With DFT (r2SCAN), we obtain for Pr2NpO6 in Pnnm a formation energy E_f calculated with spin–orbit coupling (SOC) of -3.423 eV atom⁻¹.